Calculated properties

- Pb5C3Ge2 in P3m1, No. 156: PET-MAD-S 1.6 (machine-learned potential) bulk modulus 57 GPa
- NaAg2AlH6 in Fm-3m: PET-MAD-S 1.6 (machine-learned potential) lowest optical phonon at the zone centre (negative if imaginary) -895.3 cm⁻¹
- In4Al3As4Bi3 in R3m, No. 160: PET-OMAD-S (machine-learned potential) shear modulus (Hill average) 17.22 GPa, Young's modulus (Hill average) 46.05 GPa, elastic constant C11 71.10 GPa, elastic constant C12 33.91 GPa, elastic constant C13 31.59 GPa, elastic constant C33 88.19 GPa
- Zr2La2O7 in C2/m, No. 12: MN12-SX calculated smallest direct gap 5.156 eV